Computed values

Cu3Mg in Pm-3m
functional: r2SCAN
electronic DOS in a window of about ±0.2 eV centered on the Fermi energy: 0.296 states/eV per atom
G_VRH: 47.16 GPa
E_Hill: 124.1 GPa
C11: 143.8 GPa
C12: 96.13 GPa
C44: 74.23 GPa